DFT results

| crystal | space group | system | method | remark | result |
|---|---|---|---|---|---|
| HZO | Pc | complex of aluminum on the hafnium site and carbon on the oxygen site, polar orthorhombic phase, Hf and Zr in alternate (001) planes, charge 0, spin 1/2, on the O site with 2 Hf and 1 Zr at a mean 2.11 Å, about C1 symmetry, nucleus: Al with 3 O at 1.77 to 1.85 Å and 1 C at 1.93 Å, part of the defect, 1.93 Å from the atom with the most spin | r2SCAN on HSE06 geometries | - | ²⁷Al quadrupolar coupling constant -18.6 MHz; ∫(ρ↑ − ρ↓) dV over the atom's Voronoi cell 0.009 electrons |
| gaseous Au2(C10H17N2)2 in the saturated vapor over solid Au2(C10H17N2)2 (C10H17N2 has SMILES CC1(C)CC2CC(C)(C)[N-]C2=N1) | - | molecular crystal, space group Pbca, 4 formula units per primitive cell | PBE0-D4//rev-vdW-DF2 | the same calculation in rev-vdW-DF2 missed its lab check on differences between like compounds; melting and decomposition are ignored; this method overstates metal-organics' vapor pressures, on average over tenfold | mole fraction x at the 1 Torr vapor-pressure temperature 1 |
| CH3NCH2CH(CH3)O* → CH3CHCH2NCH3* + O* step on the (101) face of Al/Cu-terminated θ-CuAl2 | - | - | rev-vdW-DF2 | - | TS C···O distance (bond cleavage) 2.06 Å; abs(ν_imag) at the TS, rigid slab 348 cm^-1; net adsorbate charge at the transition state from Bader analysis -2.07 e; ΔZPE‡ (forward) -0.11 eV |
| diniobium nitride | P-31m | bismuth on the nitrogen site, the lowest of the inequivalent sites, rich limits set by the pure elements or spontaneous vacancies, ignoring other compounds | r2SCAN | not checked against measurements | solution energy of Bi under Nb-rich conditions, relative to bulk Bi 7.47 eV; solution energy of Bi under N-rich conditions, relative to bulk Bi 10.63 eV |
| the reaction Ru(acac)3* → Ru(acac)2* + acac* on Al-terminated RuAl(100) precovered with 11.2 H per nm² | - | 1.61 nm² cell, acac: acetylacetonate | optB88-vdW//rev-vdW-DF2 | the same calculation in rev-vdW-DF2 missed its lab check on clean surfaces' barriers; the clean surface's value is doubtful | TS energy shift, covered minus clean surface, gas-referenced -1.49 eV |
| hydrogen-passivated Si(100)-2×1 surface with one H bonded to each dimer Si atom | - | reaction Si-H* + MgCp2 → Si-C5H5* + MgH(C5H5) (ligand's swap with surface hydrogen), 1.18 nm² cell | RPBE//r2SCAN+rVV10 | not checked against measurements | adsorption energy E_ads of the reactant (negative = exothermic) 0.34 eV; ΔE_rxn (separated reactants → separated products) 1.54 eV; E(adsorbed products before desorption) − E(separated reactants) 2.00 eV; E_des of the gas-phase product -0.46 eV |
| reaction GeH2(GeH3)-GeH3 + H2O (Ge-Ge cleavage, aqueous, Ge cluster model) | - | 6 further explicit waters, in pure water, direct path with no adduct | r2SCAN-D4/SMD//B3LYP-D4 | this method missed its lab check; in ωB97M-V/SMD it lies below a neighboring minimum, so is no barrier from that side | ΔG of TS2 vs. separated reactants (H transfer, 25 °C) 141.5 kJ/mol |
| β-Si3N4 | P63/m | P on Si's site, charge -3, P relaxed off the site, like an interstitial beside a vacancy, no free-carrier scattering, 1e20 defects/cm³ | HSE06 (partly with r2SCAN force constants) + T-matrix and Boltzmann transport | the same calculation in r2SCAN missed its lab check on dopants that give free carriers; the defect's scattering is probably a little low; may not be converged in the phonon mesh; this method makes the pure crystal's conductivity far too high | lattice thermal conductivity perpendicular to the c axis at 300 K 69.2 W m⁻¹ K⁻¹; lattice thermal conductivity along the c axis at 300 K 110 W m⁻¹ K⁻¹ |
| rutile SnO2 | P42/mnm | Cr on Sn's site, charge +2, spin 1, about C2v symmetry, nucleus: Cr with 6 O at 1.67 to 2.26 Å, part of the defect and with the most spin | DD-PBE0 on HSE06 geometries | transition-metal guests' couplings missed their lab check; the orbital term is left out, and may be large | isotropic component of the chromium-53 hyperfine tensor 13.9 MHz; ⁵³Cr dipolar hyperfine coupling A_dip (A∥ = A_iso + 2A_dip) 13.5 MHz |
| a-In-Zn-O (cation ratio In:Zn = 1:5) | - | O atom (bonded to 4 Zn at 1.92 to 2.11 Å) (the lower in coupling of 2 such), defect-free, quenched sample 6 | r2SCAN | such values missed their lab check; a learned potential made the glass; the sign means little, as η is near 1 | electric quadrupole coupling constant C_Q of the O-17 nucleus 2.33 MHz; asymmetry parameter of the nuclear quadrupole interaction 0.93 |
| aluminum nitride | - | complex of hafnium on the aluminum site and sulfur on the nitrogen site, charge 0, spin 1, about C3v symmetry | PBEsol on HSE06 geometries | - | total spin population on the Al atoms 0.57 electrons; total spin population on the Hf atoms 0.80 electrons; total spin population on the N atoms 0.46 electrons; total spin population on the S atoms 0.18 electrons |
| amorphous In-Zn oxide (In:Zn = 2:1) | - | O atom (bonded to 4 In; to 4 In and 1 Zn without the defect; 3.13 Å from the defect) at interstitial H (charge -1; as H on metal; nearest metals In at 1.8 Å, Zn at 2.2 Å, Zn at 2.5 Å, In at 2.7 Å and In at 3.0 Å) | r2SCAN | not checked against measurements; a learned potential made the glass; usually not the lowest form at this charge; includes a lasting rearrangement of the glass; without the cell's charged background, about 0.2 eV higher per unit of positive charge; with the core hole its sign may differ | ΔEB(O 1s, initial state) with respect to the pristine-film O average -0.17 eV; initial-state O 1s core-level binding energy shift relative to the same atom in the defect-free structure -0.07 eV |